Simulation summary

[DFT-HSE06] an O vacancy with added N near the interface of amorphous Al2O3 on amorphous SiO2, 0.6 Å into the amorphous Al2O3 from interface 1 (remark: one site in one model; includes a wider rearrangement of the stack; this method missed its lab check): (0/-1) charge transition level above the VBM of amorphous Al2O3 = 3.23 eV
[r2SCAN+rVV10] fluorinated wurtzite ZnO(10-10), with 11.9 F per nm², ligand transfer F* + B(CH3)3 → CH3* + BF(CH3)2, which hands CH3 to a top Zn atom (originally bonded to 4 F and 1 O), 1.34 nm² cell (remark: not checked against measurements; the surface is metastable, as it has a lower form): reactant adsorption energy before reaction (negative means binding) = -0.51 eV, overall reaction energy, separated reactants to separated products = -0.02 eV, reaction energy before product desorption, relative to the separated reactants = -0.64 eV, desorption energy of the gaseous reaction product = 0.62 eV, reaction energy from the separated reactants to the separated products, in the surface's lowest form found = -0.19 eV
[DFT-PBEsol] 5-atom Ru cluster on CH3-terminated Si(111), with one CH3 per top-layer Si atom, lowest form found, unreacted with the surface (remark: the same calculation in r2SCAN+rVV10 missed its lab check): formation energy per atom with respect to bulk metal = 3.45 eV, E_bind per atom, free-atom reference (positive = stable) = 4.32 eV
[rev-vdW-DF2] 6L MoS2 (AbA/BcB/CaC/AbA/BcB/CaC), sites lettered from the bottom, anions in capitals (remark: not checked against measurements): difference in mean electrostatic potential at the atomic sites (layer 2 minus layer 1, counted from the bottom) = -53.1 mV, difference in mean electrostatic potential at the atomic sites (layer 3 minus layer 2, counted from the bottom) = -63.2 mV, difference in mean electrostatic potential at the atomic sites (layer 4 minus layer 3, counted from the bottom) = -63.4 mV, difference in mean electrostatic potential at the atomic sites (layer 5 minus layer 4, counted from the bottom) = -63.4 mV, difference in mean electrostatic potential at the atomic sites (layer 6 minus layer 5, counted from the bottom) = -71.6 mV